Simulation summary

Ni4 Pd1 Pt4 [I4/mmm] was studied in r²SCAN, where its ρλ along the worst axis equals 7.52 ×10⁻¹⁶ Ω m² and its degree of transport spin polarisation equals 35 %. Pt4 Yb3 [R-3] was studied in r²SCAN, where its ρλ along the worst axis equals 35.7 ×10⁻¹⁶ Ω m². Within r²SCAN, Hf4 Nb1 Sc1 Si4 [P4/m] is found to have a ρλ along the worst axis of 19.4 ×10⁻¹⁶ Ω m² and a degree of transport spin polarisation of 11 %. Within r2SCAN+rVV10, As2 Hf1 Sr1 [R3m] is found to have a ρλ along the worst axis of 183 ×10⁻¹⁶ Ω m². As6 Mg1 Sc5 [C2/m] was studied in r²SCAN, where its ρλ along the worst axis equals 35.5 ×10⁻¹⁶ Ω m². Al2 Ir1 [Pnma] was studied in r²SCAN, where its ρλ along the worst axis equals 29.5 ×10⁻¹⁶ Ω m². Au1 O1 Sc2 Ti1 [P4/mmm] was studied in r²SCAN, where its ρλ along the worst axis equals 38.5 ×10⁻¹⁶ Ω m². Within r²SCAN, Al1 Mn8 V3 [P3m1] is found to have a ρλ along the worst axis of 42.8 ×10⁻¹⁶ Ω m² and a degree of transport spin polarisation of 48 %. Within r²SCAN, Hf3Al2 [P42/mnm] is found to have a ρλ along the worst axis of 22.8 ×10⁻¹⁶ Ω m². Within r²SCAN, Co1 Ge1 H1 Pa1 [P-6m2] is found to have a ρλ along the worst axis of 43.1 ×10⁻¹⁶ Ω m². Within r²SCAN, Ag3 Au1 Ba4 [Pm] is found to have a ρλ along the worst axis of 33.8 ×10⁻¹⁶ Ω m². Within r²SCAN, Ga1 Ge3 Rh4 Sr2 [P-4m2] is found to have a ρλ along the worst axis of 32.3 ×10⁻¹⁶ Ω m². Within r²SCAN, Co2 Ga2 Ni1 [Cmcm] is found to have a ρλ along the worst axis of 14.3 ×10⁻¹⁶ Ω m² and a degree of transport spin polarisation of 65 %. Ge1 P2 Pd8 [C2/m] was studied in r²SCAN, where its ρλ along the worst axis equals 20.6 ×10⁻¹⁶ Ω m². PdAu3Al [C2/m] was studied in r²SCAN, where its ρλ along the worst axis equals 16.5 ×10⁻¹⁶ Ω m². Within r²SCAN, Ca4 Rh2 Zn3 [C2/m] is found to have a ρλ along the worst axis of 30.3 ×10⁻¹⁶ Ω m². Within r²SCAN, Ca1 Y2 [I4/mmm] is found to have a ρλ along the worst axis of 51.1 ×10⁻¹⁶ Ω m² and a degree of transport spin polarisation of -45 %. Cu2 Y1 Zn2 [P4/nmm] was studied in r²SCAN, where its ρλ along the worst axis equals 15.1 ×10⁻¹⁶ Ω m². Ge4 Li4 Sm3 [Immm] was studied in r²SCAN, where its ρλ along the worst axis equals 55.8 ×10⁻¹⁶ Ω m². Within r²SCAN, Ag1 Ru2 Y3 [P4/mmm] is found to have a ρλ along the worst axis of 24.2 ×10⁻¹⁶ Ω m². Ga3 Pd1 Ru2 [Cmmm] was studied in r²SCAN, where its ρλ along the worst axis equals 24.1 ×10⁻¹⁶ Ω m². Within r²SCAN, Ni2 Ru1 Sc8 [C2/m] is found to have a ρλ along the worst axis of 33.0 ×10⁻¹⁶ Ω m². Within r²SCAN, Al1 Co1 Fe1 Si1 [Pmmm] is found to have a ρλ along the worst axis of 30.5 ×10⁻¹⁶ Ω m² and a degree of transport spin polarisation of 19 %. Within r²SCAN, L10 VIr [P4/mmm] is found to have a ρλ along the worst axis of 9.79 ×10⁻¹⁶ Ω m². Mo2 Pd1 V3 [P4/mmm] was studied in r²SCAN, where its ρλ along the worst axis equals 32.7 ×10⁻¹⁶ Ω m². Within r²SCAN, Cu4 Pd2 Pt1 [Immm] is found to have a ρλ along the worst axis of 17.8 ×10⁻¹⁶ Ω m². Within r2SCAN+rVV10, Y6SnTe2Se3 [C2/m] is found to have a ρλ along the worst axis of 29.3 ×10⁻¹⁶ Ω m². Within r²SCAN, Co1 Cu1 O1 S1 [P2_1/m] is found to have a ρλ along the worst axis of 133 ×10⁻¹⁶ Ω m². Within r²SCAN, Sr2CaSi6 [P6/mmm] is found to have a ρλ along the worst axis of 31.8 ×10⁻¹⁶ Ω m². Y4CI5 [C2/m] was studied in r2SCAN+rVV10, where its ρλ along the worst axis equals 416 ×10⁻¹⁶ Ω m². Al5 La2 Zn3 [P-4m2] was studied in r²SCAN, where its ρλ along the worst axis equals 47.1 ×10⁻¹⁶ Ω m². Ir1 Sn2 Sr1 [Cmcm] was studied in r²SCAN, where its ρλ along the worst axis equals 29.3 ×10⁻¹⁶ Ω m².